Calculated properties

With RPBE//r²SCAN+rVV10, we obtain for the etch step O2(g) → O (on 1 Mo and 1 S) + O (on 3 Mo) (O2 breaking its O-O bond) on monolayer MoS2 with top-side S vacancies at one per 16 top S sites (simulation cell of 1.40 nm²) (remark: not checked against measurements; a lower path may exist; a spin crossing wasn't calculated) an intrinsic activation barrier (referenced to the adsorbed reactants) of 0.89 eV, a transition-state energy relative to the separated reactants of -0.21 eV and a reverse activation barrier of 2.53 eV. With DFT (r2SCAN), we obtain for Co on the Ni site at the coincidence interface between NiAl(110) and Ta-terminated TaN(0001) in the WC structure (optimal segregation site, A = 1.51 nm² per solute, coincidence lattice of 13:20 surface meshes, azimuthal rotation 16.1°, TaN strained by 1.5% and -0.6%) (remark: an idealized interface, with no sites tried inside the TaN) a shortest Co-Al distance from the solute of 2.42 Å, a shortest Co-Ta distance from the solute of 2.64 Å, a shortest Co-Ni distance from the solute of 2.89 Å, a Hirshfeld magnetic moment of the Co solute of 1.32 μB and a volume of the Voronoi polyhedron around the Co solute of 13.1 Å^3. With DFT (r2SCAN), we obtain for an In atom (bonded to 5 O; 3.07 Å from the defect) at an O vacancy with one H 2.1 Å away (charge -1; as H on metal; the missing O was bonded to 2 Ga and 1 Zn; the metals nearest to the vacant site are Ga at 1.4 Å, Ga at 1.4 Å, Zn at 2.1 Å, In at 3.1 Å and Zn at 3.1 Å) in amorphous indium gallium zinc oxide with an atomic ratio of In:Ga:Zn = 1:1:2 (remark: not checked against measurements; a learned potential made the glass; metals trap two of the electrons, and in HSE06 such forms are almost never as stable as charge +1; without the cell's charged background, about 0.2 eV higher per unit of positive charge; with the core hole its sign may differ) an In 1s binding energy shift in the initial-state approximation, relative to the In mean in the pristine film of 0.15 eV and an initial-state In 1s core-level shift (CLS) from the same atom's binding energy in the pristine structure of 0.10 eV. With DFT (r2SCAN), we obtain for a Zn atom (bonded to 4 O; to 5 O without the defect; 2.53 Å from the defect) at an O vacancy (charge +2; the missing O was bonded to 1 Ga and 3 Zn; nearest metals Zn at 2.3 Å, Zn at 2.5 Å, Zn at 2.6 Å, Ga at 2.8 Å and Zn at 3.2 Å) in amorphous indium gallium zinc oxide with an atomic ratio of In:Ga:Zn = 1:3:6 (remark: such values missed their lab check; a learned potential made the glass; includes a lasting rearrangement of the glass) a ⁶⁷Zn C_Q of -14.9 MHz and a quadrupolar asymmetry parameter η_Q of 0.78. Calculations on inward diffusive transport of F at the mixed Ni–Si termination of NiSi(111) (lattice parameters ordered b < a < c, most weakly bound atom from the F adlayer of 5.2 atoms nm⁻² (4 per cell), remaining adatoms untouched on the surface, moving from its lowest-energy site at 0–2.15 Å depth to its lowest-energy site at 2.15–4.3 Å depth) with BEEF-vdW on rescaled rev-vdW-DF2 geometries (remark: not checked against measurements; metastable, as a structure with another adatom moved lies lower) yield an E_a (overall, without ZPE) of 0.49 eV. Calculations on the surface reaction SiF3CH3_ads → SiF2CH3_ads + F_ads on CoSi2(110), Co/Si termination with harmonic transition-state theory on rev-vdW-DF2 (remark: this method missed its lab check on barriers) yield a log10 of the rate constant of the forward reaction in s⁻¹ at 200 °C of 1.2, a log10 of the rate constant of the forward reaction in s⁻¹ at 300 °C of 3.1, a log10 of the rate constant of the forward reaction in s⁻¹ at 400 °C of 4.4, a log10(k_rev/s⁻¹) at 300 °C, per site at unit coverages of 2.2 and a log₁₀ of the surface reaction probability per collision from the gas phase at 300 °C of -10.1. With DFT-LDA, we obtain for a parallel bilayer of GaSe sliding from AbbA BccB to AbbA CaaC stacking (at -2% biaxial strain, sites lettered from the bottom, anions in capitals) (remark: not checked against measurements) a C11 (2D, monolayer) of 92.5 N/m and a C12 (2D, monolayer) of 25.0 N/m. Calculations on the etch step *Al + *OH + HF(g) + H2O(g) → *Al-F + H2O(g) + H2O(g) (HF turning OH into H2O, with H2O as the proton's relay) on Al2O3(1-102) (α phase) with a hydroxylated surface of 4.1 terminal and 4.1 bridging OH per square nanometre (simulation cell of 1.22 nm²) with r²SCAN+rVV10 yield a calculated band gap of the thin slab before the reaction step, including surface states of 5.19 eV and a calculated thin-slab band gap including surface states after the reaction step and removal of any gaseous product of 5.20 eV. With rev-vdW-DF2 with spin-orbit coupling, we obtain for a bilayer van der Waals heterostructure of MgBr2 on SnSe2 with parallel AbC AbC stacking (anion positions in capital letters, lowest plane first, strained to remove the lattice mismatch) (remark: not checked against measurements) a vacuum-aligned VBM at Γ (upper-side vacuum) of -5.938 eV, a fraction of the VBM state localized on layer 1 from the bottom of 100 %, a fraction of the VBM state localized on layer 2 from the bottom of 0.00 %, a CB edge position (M point) vs. top vacuum level of -5.274 eV, a wavefunction weight on layer 1 from the bottom at the conduction band edge E_c of 98 % and a wavefunction weight on layer 2 from the bottom at the conduction band edge E_c of 2 %. With r²SCAN+rVV10, we obtain for the reaction Zr-O-H* + Zr(NMe2)4 → Zr-O-Zr(NMe2)3* + HNMe2 (next cycle's ligand exchange; following O-H* + ZrCl4 → O-ZrCl3* + HCl and then O-ZrCl3* + H2O → O-ZrCl2(OH)* + HCl and then O-ZrCl2(OH)* + H2O → O-ZrCl(OH)2* + HCl and then O-ZrCl(OH)2* + H2O → O-Zr(OH)3* + HCl; the grafted Zr is bonded to one O and one OH of the surface) on α-cristobalite SiO2(101) with a single-silanol surface concentration of 4.9 × 10¹⁴ cm⁻² (in-plane supercell area of 1.63 nm²) a change in zero-point energy from the adsorbed initial state to the transition state of -0.03 eV, a ZPE(TS) − ZPE(separated reactants) of 0.03 eV, a zero-point energy correction to the adsorption energy before reaction of 0.06 eV and a reaction zero-point energy change ΔZPE (infinitely separated reactants to infinitely separated products) of 0.09 eV. Calculations on Al/P co-doped tetragonal Hf0.5Zr0.5O2 (P42/nmc) with 3.12% Al and 3.12% P on the cation sites (unstressed, disorder represented by a single Hf15Zr15AlPO64 quasirandom cell) with r²SCAN+rVV10 (remark: the tetragonal cell is distorted, and is tetragonal only on average) yield a theoretical density of 8.022 g cm⁻³. Calculations on a nearest-neighbor V_C–B_C pair in 3C-SiC (#216) (3C polytype, charge 0, spin 1/2, about Cs symmetry, nucleus: C with 4 Si at 1.86 to 1.89 Å, 3.72 Å from the atom with the most spin, mean of 2 alike) with PBEsol on HSE06 geometries (remark: not a gapped ground state in this method) yield an isotropic ¹³C hyperfine coupling constant of 10.2 MHz, a ¹³C anisotropic hyperfine parameter b (A∥ = a + 2b) of 1.37 MHz and a Voronoi spin population of the atom of 0.015 electrons. With r²SCAN+rVV10, we obtain for Ca+Hf co-substituted Al0.67Sc0.33N in the zinc blende structure (cation site fractions: Ca 8.33%, Hf 8.33%) (unstressed, disorder represented by a single Al24Sc16Hf4Ca4N48 quasirandom cell) (remark: not checked against measurements) an energy difference from the wurtzite phase, E − E_wurtzite of 139.4 meV per formula unit. With rev-vdW-DF2 with HSE06 band edges, we obtain for the Ni_Mg defect in MgZnO2 (#26) (ordered structure, atoms exchanged with the bulk elements) (remark: not checked against measurements) a ΔH_f (E_F = E_VBM + E_g/2) of 4.59 eV and a favoured charge state with the Fermi energy at the middle of the band gap of 1 e. With PBE0-D3(BJ) on a saddle from the learned potential OrbMol-v2, we obtain for the gas-phase ligand exchange Ir(hfac)(CO)2 + Si2H6 → IrH(CO)2 + CF3C(O)CHC(CF3)OSiH2SiH3 (hfac: hexafluoroacetylacetonate) (remark: not checked against measurements; DFT didn't confirm this saddle) an electronic energy of the transition state for step 2 of 2 on the singlet pathway relative to the separated reactants of 96.7 kJ mol⁻¹. Calculations on a nearest-neighbor H_i–Sn_Hf pair in monoclinic HfO2 (total spin moment of 1 μB in the -2 charge state and 0 μB in the -3 charge state) with HISS (remark: one charge is never the lowest (negative U); the pair isn't bound at some charges) yield a mass-weighted atomic displacement between the relaxed -2 and -3 charge states of 3.10 amu^½ Å and a maximum atomic displacement between charge states -2 and -3 of 0.39 Å.